PbSeSnTe (P4mm, #99), -1.5% uniaxial strain parallel to [001] / DFT (PBEsol) / lattice constant a: 4.392 Å / length of lattice vector c: 12.28 Å / density: 7.468 g/cm^3 / mean distance to the closest neighbouring atom: 3.002 Å / d_min(Se–first shell): 2.958 Å / maximum distance from Se to its first-shell neighbors: 3.106 Å
BC3Hf4 (Pm-3m, #221), +1.6% uniaxial strain parallel to [111] / r2SCAN meta-GGA / lattice constant a: 4.690 Å / density: 12.25 g/cm^3 / mean distance to the closest neighbouring atom: 2.345 Å / d_min(Hf–first shell): 2.345 Å / maximum distance from Hf to its first-shell neighbors: 2.345 Å / average lateral strain: -0.347 %
Ti7W5 (Cmmm, #65), +1.5% biaxial strain parallel to (001) / r2SCAN meta-GGA / lattice constant a: 6.533 Å / lattice constant b: 19.42 Å / length of lattice vector c: 3.152 Å / density: 10.41 g/cm^3 / mean distance to the closest neighbouring atom: 2.728 Å / d_min(Ti–first shell): 2.686 Å
ordered Hf0.75Zr0.25O2 (Amm2, #38) / r2SCAN meta-GGA / lattice constant a: 3.583 Å / lattice constant b: 7.165 Å / length of lattice vector c: 10.42 Å / density: 9.371 g/cm^3 / mean distance to the closest neighbouring atom: 2.062 Å / d_min(Zr–first shell): 2.069 Å